Computed values

trigonal Bi2Sn2Te5 in P-3m1 by r2SCAN+rVV10 -> phonon mean free path at which the normalized cumulative κL reaches 0.5 (BTE with r2SCAN, T = 300 K) 10.8 nm, proportion of heat-carrying phonon scattering due to four-phonon interactions in an r2SCAN BTE calculation at 300 K 11.6 %
orthorhombic TiMoN2 in Pmmn by r²SCAN -> phonon mean free path at which the normalized cumulative κL reaches 0.5 (BTE with r2SCAN, T = 300 K) 104.9 nm, proportion of heat-carrying phonon scattering due to four-phonon interactions in an r2SCAN BTE calculation at 300 K 2.0 %
rhombohedral Ba3Co2O9 in R-3c by r²SCAN -> phonon mean free path at which the normalized cumulative κL reaches 0.5 (BTE with r2SCAN, T = 300 K) 21.9 nm, proportion of heat-carrying phonon scattering due to four-phonon interactions in an r2SCAN BTE calculation at 300 K 6.9 %
Sc2CuS in Cmcm by r²SCAN -> phonon mean free path at which the normalized cumulative κL reaches 0.5 (BTE with r2SCAN, T = 300 K) 13.7 nm, proportion of heat-carrying phonon scattering due to four-phonon interactions in an r2SCAN BTE calculation at 300 K 9.2 %
cubic ordered Hg0.75Cd0.25Te in P-43m by r2SCAN+rVV10 -> phonon mean free path at which the normalized cumulative κL reaches 0.5 (BTE with r2SCAN, T = 300 K) 6.1 nm, proportion of heat-carrying phonon scattering due to four-phonon interactions in an r2SCAN BTE calculation at 300 K 51.2 %
tetragonal AgCuHgSnS4 in I-4 by r²SCAN -> phonon mean free path at which the normalized cumulative κL reaches 0.5 (BTE with r2SCAN, T = 300 K) 30.3 nm, proportion of heat-carrying phonon scattering due to four-phonon interactions in an r2SCAN BTE calculation at 300 K 32.5 %
Y3RuO6 in R-3 by r²SCAN -> phonon mean free path at which the normalized cumulative κL reaches 0.5 (BTE with r2SCAN, T = 300 K) 71.8 nm, proportion of heat-carrying phonon scattering due to four-phonon interactions in an r2SCAN BTE calculation at 300 K 3.2 %
tetragonal BaMn2P2 in I4/mmm by r²SCAN -> phonon mean free path at which the normalized cumulative κL reaches 0.5 (BTE with r2SCAN, T = 300 K) 22.8 nm, proportion of heat-carrying phonon scattering due to four-phonon interactions in an r2SCAN BTE calculation at 300 K 10.7 %